{"formula": "hydroxylated α-cristobalite SiO₂(101) (single silanols, 4.9 OH/nm²)", "case": "F atom (bonded to Si of the surface) of reacted F2 (split into F (on Si) and FHO (with OH from the slab, with no bond to the surface)), coverage 0.61 per nm²", "xc": "PBEsol ΔSCF on r2SCAN+rVV10 geometries", "remark": "its lab check passed, but had no case like this; other products may be lower", "core-level F 1s binding energy (from the vacuum level of the adsorbate-free surface, calibrated to one measured line) [eV]": 692.36}
{"formula": "amorphous Al2O3 with 7.2 OH per nm²", "case": "F atom (bonded to Al of the surface; accepting an H bond from O; one of 2 alike) of reacted ClF3 (split into ClFO (with O from the slab, with no bond to the surface) and 2 × F (on Al)), coverage 0.90 per nm²", "xc": "PBEsol ΔSCF on r2SCAN+rVV10 geometries", "remark": "its lab check passed, but had no case like this; one small patch, and a learned potential made the glass; the surface is metastable, as it has a lower form; other products may be lower", "core-level F 1s binding energy (from the vacuum level of the adsorbate-free surface, calibrated to one measured line) [eV]": 688.97}
{"formula": "Si(100)-(2×1), with one H on each dimer atom", "case": "F atom (bonded to Si of the surface; one of 2 alike) of reacted XeF2 (split into Xe (with no bond to the surface) and 2 × F (on Si)), coverage 0.85 per nm²", "xc": "r2SCAN ΔSCF on r2SCAN+rVV10 geometries", "remark": "its lab check passed, but had no case like this; other products may be lower", "core-level F 1s binding energy (from the vacuum level of the adsorbate-free surface, calibrated to one measured line) [eV]": 690.27}
{"formula": "fluorinated monoclinic HfO₂(-111) surface (18.3 F/nm²)", "case": "F atom (bonded to Hf of the surface) of reacted F2 (split into 2 × F (on Hf)), coverage 0.76 per nm²", "xc": "HSE06 ΔSCF on r2SCAN+rVV10 geometries", "remark": "its lab check passed, but had no case like this; the surface is metastable, as it has a lower form; other products may be lower", "core-level F 1s binding energy (from the vacuum level of the adsorbate-free surface, calibrated to one measured line) [eV]": 692.46}